HSE06+SOC run on BiScO3 (R3c), electrons finished: Seebeck coefficient at 600 K and a carrier concentration of 1e+18 cm⁻³ = -639 uV/K, Seebeck coefficient at 600 K and a carrier concentration of 1e+19 cm⁻³ = -442 uV/K, Seebeck coefficient at 600 K and a carrier concentration of 1e+20 cm⁻³ = -249 uV/K, Seebeck coefficient at 600 K and a carrier concentration of 1e+21 cm⁻³ = -88 uV/K
HSE06+SOC run on tetragonal Zn2SnSiP4 (I-4, #82), free holes finished: Seebeck coefficient at 600 K and a carrier concentration of 1e+18 cm⁻³ = 642 uV/K, Seebeck coefficient at 600 K and a carrier concentration of 1e+19 cm⁻³ = 445 uV/K, Seebeck coefficient at 600 K and a carrier concentration of 1e+20 cm⁻³ = 255 uV/K, Seebeck coefficient at 600 K and a carrier concentration of 1e+21 cm⁻³ = 98 uV/K
HSE06+SOC run on double perovskite La2MgTiO6, electrons as charge carriers finished: Seebeck coefficient at 600 K and a carrier concentration of 1e+18 cm⁻³ = -776 uV/K, Seebeck coefficient at 600 K and a carrier concentration of 1e+19 cm⁻³ = -578 uV/K, Seebeck coefficient at 600 K and a carrier concentration of 1e+20 cm⁻³ = -382 uV/K, Seebeck coefficient at 600 K and a carrier concentration of 1e+21 cm⁻³ = -199 uV/K
r2SCAN+SOC run on tetragonal Pt5PbSi (platinum lead silicide) (P4/mmm, #123), free holes (remark: The undoped crystal's own electrons and holes change the coefficient by 10 μV/K or more up to 10²¹ per cm³ at 300 K, up to 10²¹ at 600 K and up to 10²¹ at 900 K, and the second set's often at heavier doping and lower temperature too. Those values, of which some even have their sign reversed, hang on the overlap, and on giving electrons and holes the same relaxation time. HSE06 gives these bands no gap) finished: Seebeck coefficient at 600 K and a carrier concentration of 1e+18 cm⁻³ = -8 uV/K, Seebeck coefficient at 600 K and a carrier concentration of 1e+19 cm⁻³ = -8 uV/K, Seebeck coefficient at 600 K and a carrier concentration of 1e+20 cm⁻³ = -7 uV/K, Seebeck coefficient at 600 K and a carrier concentration of 1e+21 cm⁻³ = -1 uV/K
HSE06+SOC run on tetragonal In2SiTe (I-42d, #122), electrons as charge carriers finished: Seebeck coefficient at 600 K and a carrier concentration of 1e+18 cm⁻³ = -272 uV/K, Seebeck coefficient at 600 K and a carrier concentration of 1e+19 cm⁻³ = -146 uV/K, Seebeck coefficient at 600 K and a carrier concentration of 1e+20 cm⁻³ = -139 uV/K
r2SCAN+SOC run on tetragonal CaPdBN (P4/nmm, #129), electrons as charge carriers (remark: The undoped crystal's own electrons and holes change the coefficient by 10 μV/K or more up to 10²⁰ per cm³ at 300 K, up to 10²¹ at 600 K and up to 10²¹ at 900 K, and the second set's often at heavier doping and lower temperature too. Those values hang on the overlap, and on giving electrons and holes the same relaxation time. r2SCAN can close a real gap. HSE06 gives these bands no gap) finished: Seebeck coefficient at 600 K and a carrier concentration of 1e+18 cm⁻³ = -8 uV/K, Seebeck coefficient at 600 K and a carrier concentration of 1e+19 cm⁻³ = -9 uV/K, Seebeck coefficient at 600 K and a carrier concentration of 1e+20 cm⁻³ = -18 uV/K, Seebeck coefficient at 600 K and a carrier concentration of 1e+21 cm⁻³ = -64 uV/K
r2SCAN+SOC run on tetragonal RbAlF4 (rubidium aluminum fluoride) (P4/mbm, #127), electrons as charge carriers finished: Seebeck coefficient at 600 K and a carrier concentration of 1e+18 cm⁻³ = -494 uV/K, Seebeck coefficient at 600 K and a carrier concentration of 1e+19 cm⁻³ = -299 uV/K, Seebeck coefficient at 600 K and a carrier concentration of 1e+20 cm⁻³ = -124 uV/K
HSE06+SOC run on trigonal MgZnSeS (P3m1, #156), free holes finished: Seebeck coefficient at 600 K and a carrier concentration of 1e+18 cm⁻³ = 582 uV/K, Seebeck coefficient at 600 K and a carrier concentration of 1e+19 cm⁻³ = 386 uV/K, Seebeck coefficient at 600 K and a carrier concentration of 1e+20 cm⁻³ = 204 uV/K, Seebeck coefficient at 600 K and a carrier concentration of 1e+21 cm⁻³ = 85 uV/K
r2SCAN+SOC run on monoclinic Sr2Zn2As3 (strontium zinc arsenide) (C2/m, #12), free holes (remark: The undoped crystal's own electrons and holes change the coefficient by 10 μV/K or more up to 10¹⁹ per cm³ at 600 K and up to 10¹⁹ at 900 K, and the second set's often at heavier doping and lower temperature too. Those values hang on the gap, and on giving electrons and holes the same relaxation time. r2SCAN usually makes a gap too narrow. HSE06 gives these bands a gap of 0.65 eV) finished: Seebeck coefficient at 600 K and a carrier concentration of 1e+18 cm⁻³ = 69 uV/K, Seebeck coefficient at 600 K and a carrier concentration of 1e+19 cm⁻³ = 311 uV/K, Seebeck coefficient at 600 K and a carrier concentration of 1e+20 cm⁻³ = 159 uV/K, Seebeck coefficient at 600 K and a carrier concentration of 1e+21 cm⁻³ = 15 uV/K
r2SCAN+SOC run on ottemannite Sn2S3 (Pnma, #62), free holes (remark: The undoped crystal's own electrons and holes change the coefficient by 10 μV/K or more up to 10¹⁹ per cm³ at 900 K, and the second set's often at heavier doping and lower temperature too. Those values hang on the gap, and on giving electrons and holes the same relaxation time. r2SCAN usually makes a gap too narrow. HSE06 gives these bands a gap of 1.24 eV) finished: Seebeck coefficient at 600 K and a carrier concentration of 1e+18 cm⁻³ = 618 uV/K, Seebeck coefficient at 600 K and a carrier concentration of 1e+19 cm⁻³ = 429 uV/K, Seebeck coefficient at 600 K and a carrier concentration of 1e+20 cm⁻³ = 235 uV/K, Seebeck coefficient at 600 K and a carrier concentration of 1e+21 cm⁻³ = 62 uV/K
r2SCAN+SOC run on triclinic RbSbS2 (P-1, #2), electrons as charge carriers finished: Seebeck coefficient at 600 K and a carrier concentration of 1e+18 cm⁻³ = -692 uV/K, Seebeck coefficient at 600 K and a carrier concentration of 1e+19 cm⁻³ = -494 uV/K, Seebeck coefficient at 600 K and a carrier concentration of 1e+20 cm⁻³ = -297 uV/K, Seebeck coefficient at 600 K and a carrier concentration of 1e+21 cm⁻³ = -111 uV/K
HSE06+SOC run on Ba2HfZrS6 (Fm-3m), electrons finished: Seebeck coefficient at 600 K and a carrier concentration of 1e+18 cm⁻³ = -577 uV/K, Seebeck coefficient at 600 K and a carrier concentration of 1e+19 cm⁻³ = -381 uV/K, Seebeck coefficient at 600 K and a carrier concentration of 1e+20 cm⁻³ = -201 uV/K, Seebeck coefficient at 600 K and a carrier concentration of 1e+21 cm⁻³ = -66 uV/K
HSE06+SOC run on orthorhombic Bi2WO6 (bismuth tungsten oxide) (Aea2, #41), free holes finished: Seebeck coefficient at 600 K and a carrier concentration of 1e+18 cm⁻³ = 798 uV/K, Seebeck coefficient at 600 K and a carrier concentration of 1e+19 cm⁻³ = 600 uV/K, Seebeck coefficient at 600 K and a carrier concentration of 1e+20 cm⁻³ = 402 uV/K, Seebeck coefficient at 600 K and a carrier concentration of 1e+21 cm⁻³ = 204 uV/K
r2SCAN+SOC run on orthorhombic Mg6Sn2Si (magnesium tin silicide) (Immm, #71), electrons as charge carriers (remark: The undoped crystal's own electrons and holes change the coefficient by 10 μV/K or more up to 10¹⁸ per cm³ at 300 K, up to 10¹⁹ at 600 K and up to 10²⁰ at 900 K, and the second set's often at heavier doping and lower temperature too. Those values hang on the gap, and on giving electrons and holes the same relaxation time. r2SCAN usually makes a gap too narrow. HSE06 gives these bands a gap of 0.26 eV) finished: Seebeck coefficient at 600 K and a carrier concentration of 1e+18 cm⁻³ = -144 uV/K, Seebeck coefficient at 600 K and a carrier concentration of 1e+19 cm⁻³ = -294 uV/K, Seebeck coefficient at 600 K and a carrier concentration of 1e+20 cm⁻³ = -232 uV/K, Seebeck coefficient at 600 K and a carrier concentration of 1e+21 cm⁻³ = -79 uV/K
r2SCAN+SOC run on tetragonal BaNbO2N (P4mm, #99), free holes finished: Seebeck coefficient at 600 K and a carrier concentration of 1e+18 cm⁻³ = 812 uV/K, Seebeck coefficient at 600 K and a carrier concentration of 1e+19 cm⁻³ = 613 uV/K, Seebeck coefficient at 600 K and a carrier concentration of 1e+20 cm⁻³ = 416 uV/K, Seebeck coefficient at 600 K and a carrier concentration of 1e+21 cm⁻³ = 223 uV/K
hybrid DFT (HSE06) run on hexagonal Ho(OH)3, electrons as charge carriers finished: Seebeck coefficient at 600 K and a carrier concentration of 1e+18 cm⁻³ = -509 uV/K, Seebeck coefficient at 600 K and a carrier concentration of 1e+19 cm⁻³ = -313 uV/K, Seebeck coefficient at 600 K and a carrier concentration of 1e+20 cm⁻³ = -136 uV/K
r2SCAN+SOC run on AgMgGaTe3 (Cm), electrons (remark: The undoped crystal's own electrons and holes change the coefficient by 10 μV/K or more up to 10¹⁸ per cm³ at 600 K and up to 10¹⁹ at 900 K, and the second set's often at heavier doping and lower temperature too. Those values hang on the gap, and on giving electrons and holes the same relaxation time. r2SCAN usually makes a gap too narrow. HSE06 gives these bands a gap of 0.97 eV) finished: Seebeck coefficient at 600 K and a carrier concentration of 1e+18 cm⁻³ = -495 uV/K, Seebeck coefficient at 600 K and a carrier concentration of 1e+19 cm⁻³ = -322 uV/K, Seebeck coefficient at 600 K and a carrier concentration of 1e+20 cm⁻³ = -157 uV/K, Seebeck coefficient at 600 K and a carrier concentration of 1e+21 cm⁻³ = -42 uV/K
HSE06+SOC run on rock-salt LaAs (Fm-3m), electrons finished: Seebeck coefficient at 600 K and a carrier concentration of 1e+18 cm⁻³ = -46 uV/K, Seebeck coefficient at 600 K and a carrier concentration of 1e+19 cm⁻³ = -53 uV/K, Seebeck coefficient at 600 K and a carrier concentration of 1e+20 cm⁻³ = -83 uV/K, Seebeck coefficient at 600 K and a carrier concentration of 1e+21 cm⁻³ = -38 uV/K
r2SCAN+SOC run on triclinic Cd(H2PO3)2·H2O (P-1, #2), electrons as charge carriers finished: Seebeck coefficient at 600 K and a carrier concentration of 1e+18 cm⁻³ = -676 uV/K, Seebeck coefficient at 600 K and a carrier concentration of 1e+19 cm⁻³ = -478 uV/K, Seebeck coefficient at 600 K and a carrier concentration of 1e+20 cm⁻³ = -280 uV/K, Seebeck coefficient at 600 K and a carrier concentration of 1e+21 cm⁻³ = -89 uV/K
r2SCAN+SOC run on BiCuOS (P4/nmm), holes (remark: The undoped crystal's own electrons and holes change the coefficient by 10 μV/K or more up to 10¹⁹ per cm³ at 600 K and up to 10²⁰ at 900 K, and the second set's often at heavier doping and lower temperature too. Those values, of which some even have their sign reversed, hang on the gap, and on giving electrons and holes the same relaxation time. r2SCAN usually makes a gap too narrow. HSE06 gives these bands a gap of 0.97 eV) finished: Seebeck coefficient at 600 K and a carrier concentration of 1e+18 cm⁻³ = -124 uV/K, Seebeck coefficient at 600 K and a carrier concentration of 1e+19 cm⁻³ = 336 uV/K, Seebeck coefficient at 600 K and a carrier concentration of 1e+20 cm⁻³ = 356 uV/K, Seebeck coefficient at 600 K and a carrier concentration of 1e+21 cm⁻³ = 173 uV/K
HSE06+SOC run on dolomite-type BaSn(BO3)2, electrons as charge carriers finished: Seebeck coefficient at 600 K and a carrier concentration of 1e+18 cm⁻³ = -548 uV/K, Seebeck coefficient at 600 K and a carrier concentration of 1e+19 cm⁻³ = -352 uV/K, Seebeck coefficient at 600 K and a carrier concentration of 1e+20 cm⁻³ = -172 uV/K, Seebeck coefficient at 600 K and a carrier concentration of 1e+21 cm⁻³ = -57 uV/K
r2SCAN+SOC run on huttonite (ThSiO4), free holes finished: Seebeck coefficient at 600 K and a carrier concentration of 1e+18 cm⁻³ = 727 uV/K, Seebeck coefficient at 600 K and a carrier concentration of 1e+19 cm⁻³ = 529 uV/K, Seebeck coefficient at 600 K and a carrier concentration of 1e+20 cm⁻³ = 332 uV/K, Seebeck coefficient at 600 K and a carrier concentration of 1e+21 cm⁻³ = 149 uV/K
HSE06+SOC run on triclinic Ti4SnO10 (titanium tin oxide) (P-1, #2), electrons as charge carriers finished: Seebeck coefficient at 600 K and a carrier concentration of 1e+18 cm⁻³ = -683 uV/K, Seebeck coefficient at 600 K and a carrier concentration of 1e+19 cm⁻³ = -485 uV/K, Seebeck coefficient at 600 K and a carrier concentration of 1e+20 cm⁻³ = -293 uV/K, Seebeck coefficient at 600 K and a carrier concentration of 1e+21 cm⁻³ = -134 uV/K
HSE06+SOC run on trigonal Ba3Mg2Cu2P4 (barium magnesium copper phosphide) (P-3m1, #164), electrons as charge carriers finished: Seebeck coefficient at 600 K and a carrier concentration of 1e+18 cm⁻³ = -613 uV/K, Seebeck coefficient at 600 K and a carrier concentration of 1e+19 cm⁻³ = -437 uV/K, Seebeck coefficient at 600 K and a carrier concentration of 1e+20 cm⁻³ = -242 uV/K, Seebeck coefficient at 600 K and a carrier concentration of 1e+21 cm⁻³ = -99 uV/K